* Nb [Fddd, #70]: GFN1-xTB (tight binding) (remark: doubtful: it relaxed to a cell whose proportions differ from the given one's by over 8%; without LO-TO splitting) highest zone-center phonon frequency 133 cm⁻¹
* PH₄Br [P4/nmm, #129]: HSE06+D3 (remark: without LO-TO splitting) highest zone-center phonon frequency 2496 cm⁻¹
* La₄SiGeS₂ [I-4m2, #119]: PET-OMat-S (machine-learned potential) (remark: without LO-TO splitting) highest zone-center phonon frequency 225 cm⁻¹
* Al₃NPAs [P3m1, #156], at 4 GPa: PBEsol (remark: without LO-TO splitting) highest zone-center phonon frequency 689 cm⁻¹
* SrPdSi [P6₃/mmc, #194]: optPBE-vdW (remark: without LO-TO splitting) highest zone-center phonon frequency 284 cm⁻¹
* FeB [P-6m2], +0.75% biaxial strain in the (11-20) plane: r2SCAN (remark: without LO-TO splitting) highest zone-center phonon frequency 621 cm⁻¹
* Sn₂Ge₃C [P3m1, #156], -1.2% biaxial strain in the (10-10) plane: MACE-MPA-0 (machine-learned potential) (remark: without LO-TO splitting) highest zone-center phonon frequency 473 cm⁻¹
* NbFe4Au [F-43m]: r2SCAN (remark: without LO-TO splitting) highest zone-center phonon frequency 394 cm⁻¹